DFT results

r2SCAN predicts that Sn3GeO8 in Immm, No. 71 has a volume of 11.4 A^3/atom.

HISS gives a (100) slab of Ni5Ge (ca. 11 Å thick, outermost nickel exchanged for palladium) a calculated band gap of 0.00 eV.